Computed values

- CuInSn2P4 (I-4), neutral Sn vacancy (site 1 of 2), 32-atom cell: PBEsol calculated HOMO-LUMO gap 0.000 eV
- rhombohedral SrMgSe2 (R-3m, No. 166), neutral Se vacancy (V_Se), biaxially strained by -1.5% in the (0001) plane ({111} in cubic notation), cell of 28 atoms: HSE06@PBE calculated HOMO-LUMO gap 1.312 eV
- rhombohedral ordered SnS0.5Te0.5 (R-3m, No. 166), P-for-S substitution (P_S), 1 of 7 replaced: r2SCAN calculated HOMO-LUMO gap 0.000 eV
- trigonal In6PAs5 (P3m1, No. 156): WC calculated HOMO-LUMO gap 0.000 eV
- trigonal Cd3Hg3S5Se (P3m1, No. 156), Al-for-Hg substitution (Al_Hg) (site 2 of 3), 1 of 9 replaced: PBEsol calculated HOMO-LUMO gap 0.000 eV
- HfWO5 (Pmm2), N substituting for O (site 6 of 6), 5% N: PBEsol calculated HOMO-LUMO gap 0.021 eV
- zircon-type yttrium orthoarsenate (I4_1/amd, No. 141), neutral Y interstitial (Y_i), calculated in a cell of 36 atoms: HSE06 calculated HOMO-LUMO gap 1.095 eV, total magnetic moment per cell 0.998 μB, largest local magnetic moment (spin contribution) 0.146 μB
- trigonal Al2NP (P3m1, No. 156), Si-for-P substitution (Si_P), Si doping level: 25%: PBEsol calculated HOMO-LUMO gap 0.000 eV